Computed values

Compound, Case, Functional, Remark, Result
hydrogen-terminated 4H-SiC (000-1) with bilayer-height steps, "reaction SiHCl(g) + H* → SiH2Cl* (insertion in a surface bond) at a surface Si atom at a step's edge, surface supercell of 2.62 nm²", r2SCAN+rVV10, -, Bader charge of the reacting H atom at the transition state -0.68 e
clean Ru(0001), "reaction Ta(NMe2)5 → Ta(NMe2)4* + NMe2* (Ta(NMe2)5 = pentakis(dimethylamido)tantalum) at a full inhibitor layer of bis(dimethylamino)dimethylsilane (bound by SiMe2(NMe2)2 → SiC6H17N2* + ½ H2; 1.9 per nm²), supercell area of 1.57 nm²", optB88-vdW//r2SCAN+rVV10, "not checked against measurements; a product has no bond to the surface, and might desorb; the inhibitors move aside, over an unknown barrier", "reaction energy to the adsorbed products, relative to the separated reactants 0.69 eV"
Si3N4 (amorphous), "reaction Si-N + HCl → Si-Cl + H-N of one molecule with one Si-N bond, scission of a representative 1.65 Å bond, with 4 N around the attacked silicon and 2 Si subtending 129° at the leaving nitrogen", PBE0-D3(BJ) on r2SCAN+rVV10 geometries, the same calculation in r2SCAN+rVV10 missed its lab check on reaction energies; a learned potential made the glass; other bonds change too; the molecule splits at another bond first; the attacked bond doesn't fully break, product-state energy with the free molecule plus empty glass as the zero of energy (negative = more stable) 1.22 eV
"In-Ga-Zn oxide (amorphous, 1:1:4 metal atomic ratio)", "In atom (with a share of the trapped electrons; neighbours O at 2.14, 2.17, 2.22 and 2.24 Å; nearest metal In at 2.90 Å; 4.18 Å from the defect) at interstitial H (charge -1; as a hydroxyl; nearest metals Zn at 2.2 Å, Zn at 2.7 Å, In at 2.7 Å, Zn at 2.7 Å and Zn at 2.8 Å)", r2SCAN ΔSCF, "not checked against measurements; a learned potential made the glass; it may ionize in a larger cell; metals trap two of the electrons, and in HSE06 such forms are almost never as stable as charge +1; without the cell's charged background, about 0.2 eV higher per unit of positive charge", ΔBE(In 3d) relative to the In mean in the defect-free film -0.66 eV
reaction N2H4* + Cl* → NH2NH* + HCl* on Mo(110) precovered with 5.3 Cl per nm², A = 1.12 nm², rev-vdW-DF2, "not checked against measurements; the layer rearranges into a higher form than its reference, and a lower one may exist; an adsorbed state may be short-lived", "reaction energy relative to isolated adsorbed species, without coadsorbate interactions 0.88 eV"
low-density amorphous SiO2 network, "one CH4 molecule, min.-energy site, 1 cell, d(center–nearest atom) = 3.45 Å in pristine glass, min. contact d(H···O) = 2.72 Å", r2SCAN+rVV10, not checked against measurements; the glass is a bond-switching model, "gas insertion energy E_ins (w.r.t. the free gas, negative for binding) -0.29 eV; E_sol(with ZPE) − E_sol(without ZPE) 0.03 eV"
c-boron nitride, "Mg at an interstitial site (Mg(i)), q = +2, defect density 1×10²⁰ cm⁻³, without phonon-carrier scattering", HSE06 (partly with r2SCAN force constants) + T-matrix and Boltzmann transport, "the same calculation in r2SCAN missed its lab check on dopants that give free carriers; the defect's scattering is probably a little low; from a small supercell, whose images affect the defect strongly", loss of lattice thermal conductivity (LTC) at room temperature 64 %; defect contribution to the thermal resistivity at room temperature 2.0 m K/kW
H2O + SiF(OH)2(NHSiH3) reaction yielding SiH3(NH2) + SiF(OH)3 in water, "solutes in molecular (undissociated) form, 1 M in pure water, implicit solvation only", DLPNO-CCSD(T)/CBS//B3LYP-D4 plus ωB97M-V/SMD solvation, checked against only a few measurements, Gibbs free energy change for the reaction at 25 °C -34.9 kJ mol⁻¹